First-principles data

PBE gives orthorhombic Ag3Cl2Br in Immm a cell length a of 4.020 angstrom, a b of 5.698 angstrom, a c-axis length of 12.04 angstrom, a mass per unit volume of 5.714 g/cc, an avg. NN distance rNN of 2.800 angstrom and a minimum nearest-neighbour distance of 2.776 angstrom.
revPBE predicts that a trigonal Hf2P2S(11-20) slab in P-3m1 (thickness t = 7.5 Å) has a work function φ of 4.05 eV.
MACE-MPA-0 (machine-learned potential) predicts that a trigonal MnCoNi(11-20) slab in P3m1 (thickness t = 3.6 Å) has an E_surf of 2.23 J/m².
Measurements on ZrO2 (phase not stated) find an electron affinity of 2.07 eV. PBE predicts that a monoclinic zirconium(IV) oxide(010) slab (thickness t = 5.2 Å) has a conduction band minimum below the vacuum level of 1.71 eV.
PBE gives the (11-20) surface of MgCd3Se2Te2 in P3m1 (4.5 Å film) an E_surf of 0.18 J/m².
PBEsol gives Pb replacing Sn (Pb_Sn) (next to 3 Ge and 1 Si) in trigonal Si3Ge2Sn in P3m1 (dopant: Pb, 25%) a computed energy gap between occupied and unoccupied states of 0.000 eV.
r2SCAN gives a (100) film of HfTiO4 (about 12 Å thick (on the ordered crystal's own axes), with Se for the outermost O) an ionization potential of 6.21 eV.
PBE gives YSc2In2N5 in C2/m (remark: without LO-TO splitting) a highest phonon wavenumber at q = 0 (without LO–TO splitting) of 560 cm-1.
r2SCAN gives Mg3CdO4 in Pm-3m (remark: doubtful) a ΔH_mix relative to MgO (Fm-3m) and CdO (Fm-3m) of 152.6 meV/atom.
SCAN gives tetragonal ordered K0.5Na1.5Te in P-4m2 (remark: doubtful) an orientationally averaged effective hole mass (harmonic average) of 1.012 mₑ.
r2SCAN predicts that a neutral W monovacancy (V_W) in a sheet of WSSe (36-atom supercell, elemental reference states) (remark: doubtful: it includes the strain energy of another functional's geometry) has an E_form of 6.13 eV.
PBE+D3(BJ) gives a two-dimensional structure of rhombohedral magnesium thioaluminate (MgAl2S4) in R-3m (2L) an avg. NN distance rNN of 2.259 angstrom, a thickness excluding van der Waals radii of 21.15 angstrom and a mean spacing of neighbouring layers of 12.13 angstrom.